Simulation summary

α-cristobalite SiO2(101) with 4.9 single silanols per nm², C atom (in a molecule with no bond to the surface; bonded to H and 2 C; one of 5 alike) of intact adsorbed benzaldehyde, coverage 0.61 per nm²
functional: PBEsol ΔSCF on r2SCAN+rVV10 geometries
remark: not checked against measurements
core-level C 1s binding-energy shift (relative to C bonded to H and 2 C in gaseous benzaldehyde, a mean over 5 such atoms): -0.23 eV